First-principles data

Compound & Case & Method & Remark & Thermodynamic charge transition level ε(0/-1) referenced to the GaN valence band maximum [eV] & (0/-1) charge transition level below the CBM of GaN [eV] & Thermodynamic charge transition level ε(0/-1) referenced to the Al0.5Ga0.5N valence band maximum [eV] & (0/-1) charge transition level below the CBM of Al0.5Ga0.5N [eV] \\
\hline
interstitial hydrogen close to the interface between pseudomorphic Al0.5Ga0.5N and GaN(0001) & 2.7 Å into the GaN from interface 1, the Ga face, (0001), of GaN against Al0.5Ga0.5N, bonded to 1 N at charge +1, bonded to 3 Ga at charge -1 & DFT-HSE06 & one site in one model; a metastable level; this method missed its lab check & 2.02 & 1.19 & 2.43 & 1.72 \\